Simulation summary

amorphous Si$_{40}$C$_{44}$H$_{60}$ (SiC:H, [H] = 42 at.%), reaction Si-CH3 + NH3 → Si-NH2 + CH4 of one molecule with one Si-CH3 bond, at one 1.87 Å bond picked for a low transition state, with the attacked Si bonded to 1 H and 3 C, and the leaving C to 3 H and 1 Si at angles of 107°, 112° and 114° to the bond by transition-state theory on r2SCAN+rVV10 (remark: not checked against measurements; the glass is a bond-switching model; no tunnelling or back reaction) → base-10 logarithm of the ZPE-inclusive rate prefactor in s⁻¹ at 900 °C 12.7